Simulation summary

Ga27As25N2 (space group P1) was studied in DFT (r2SCAN), where its shear modulus equals 49 GPa and its Young's modulus equals 121 GPa.
Within r²SCAN+rVV10, H4Si5C2O8 (space group I-4) is found to have a shear modulus of 18 GPa and a Young's modulus of 34 GPa.
Within r²SCAN+U, NaCa6Ni3O12 (space group C2) is found to have a shear modulus of 74 GPa and a Young's modulus of 187 GPa.
Within DFT (r2SCAN), anti-NiAs-type rhodium monoboride is found to have a shear modulus of 114 GPa and a Young's modulus of 304 GPa.
Within DFT (r2SCAN), Sc2Be5C4 (space group P63/mmc) is found to have a shear modulus of 176 GPa and a Young's modulus of 400 GPa.
Within DFT (r2SCAN), YNiZn4 (space group P-6m2) is found to have a shear modulus of 43 GPa and a Young's modulus of 114 GPa.
Within DFT (r2SCAN), BaIn2Ge6As2 (space group R-3m) is found to have a shear modulus of 40 GPa and a Young's modulus of 98 GPa.
La4Fe6O15 (space group Cm) was studied in DFT (r2SCAN), where its shear modulus equals 44 GPa and its Young's modulus equals 117 GPa.
Within r²SCAN+rVV10, zinc indium telluride (space group I-4) is found to have a shear modulus of 18 GPa and a Young's modulus of 45 GPa.
NaBi2 (space group C2/m) was studied in r²SCAN+rVV10, where its shear modulus equals 10 GPa and its Young's modulus equals 26 GPa.
HoCrO4 (space group I41/a) was studied in r²SCAN+U, where its shear modulus equals 65 GPa and its Young's modulus equals 173 GPa.
Hf12Zr3CrC16 (space group Im-3m) was studied in DFT (r2SCAN), where its shear modulus equals 179 GPa and its Young's modulus equals 430 GPa.
TiFe4ZnSi2 (space group P4/mmm) was studied in DFT (r2SCAN), where its shear modulus equals 115 GPa and its Young's modulus equals 277 GPa.
Within DFT (r2SCAN), LaFeGa4Ge2 (space group P4/mmm) is found to have a shear modulus of 25 GPa and a Young's modulus of 67 GPa.
CsYSn4S10 (space group Cm) was studied in r²SCAN+rVV10, where its shear modulus equals 11 GPa and its Young's modulus equals 28 GPa.
CoAlSi (space group P21/m) was studied in DFT (r2SCAN), where its shear modulus equals 88 GPa and its Young's modulus equals 222 GPa.
Within r²SCAN+U, Y2FeMoO6 (space group P21/c) is found to have a shear modulus of 65 GPa and a Young's modulus of 172 GPa.
Mg4MnBi2Te2 (space group P3m1) was studied in r²SCAN+rVV10, where its shear modulus equals 12 GPa and its Young's modulus equals 32 GPa.
Within r²SCAN+rVV10, Cs10Rb2TiPb5Sn3S4 (space group P-1) is found to have a shear modulus of 4 GPa and a Young's modulus of 11 GPa.
Within DFT (PBEsol), V3CS2 (space group R-3m) is found to have a shear modulus of 133 GPa and a Young's modulus of 330 GPa.
Within DFT (r2SCAN), ZrTiMn4 (space group R3m) is found to have a shear modulus of 82 GPa and a Young's modulus of 179 GPa.
Y2VMoO6 (space group P21/c) was studied in r²SCAN+U, where its shear modulus equals 63 GPa and its Young's modulus equals 169 GPa.
Within r²SCAN+U, NaTlRhMo2O3(PO4)3 (space group P1) is found to have a shear modulus of 54 GPa and a Young's modulus of 137 GPa.
Si2O3S (space group P21) was studied in r²SCAN+rVV10, where its shear modulus equals 33 GPa and its Young's modulus equals 71 GPa.
Within r²SCAN+U, AlVBO4 (space group Pnma) is found to have a shear modulus of 117 GPa and a Young's modulus of 290 GPa.
CrTeI (space group I41md) was studied in r²SCAN+rVV10, where its shear modulus equals 19 GPa and its Young's modulus equals 48 GPa.
Within DFT (r2SCAN), Hf2I3Br3 (space group P-62m) is found to have a shear modulus of 5 GPa and a Young's modulus of 11 GPa.
Within DFT (r2SCAN), iron tetrafluoride (space group P21212) is found to have a shear modulus of 16 GPa and a Young's modulus of 40 GPa.
Within r²SCAN+rVV10, chalcopyrite magnesium germanium phosphide is found to have a shear modulus of 34 GPa and a Young's modulus of 89 GPa.
Within DFT (r2SCAN), Nd2TiVO6 (space group P21/c) is found to have a shear modulus of 86 GPa and a Young's modulus of 222 GPa.
C14H6N6Se (space group P-1) was studied in r²SCAN+D4, where its shear modulus equals 5 GPa and its Young's modulus equals 13 GPa.
Within r²SCAN+U+rVV10, MoBr2F (space group C2/c) is found to have a shear modulus of 19 GPa and a Young's modulus of 48 GPa.